DFT results

With hybrid DFT (HSE06), we obtain for CaScTaPt2 [I-4m2] an electronic DOS in a window of about ±0.2 eV centered on the Fermi energy of 0.377 states/eV per atom.
With HSE06+D3, we obtain for AlPSnS [P3m1] a volume per atom of 24.8 Å³ per atom.